Ta2WGeSi5 (C2) by PBEsol => bulk modulus 202 GPa
tetragonal ordered BaCa4Zn0.5Cd0.5 (No. 139) by r²SCAN => density 2.651 g/cm³, mean distance to the nearest neighbour 3.590 Å, lattice constant a 5.515 Å, lattice constant c 31.84 Å, mean distance from Zn to its 8 nearest neighbours 3.281 Å, mean distance from Cd to its 8 nearest neighbours 3.281 Å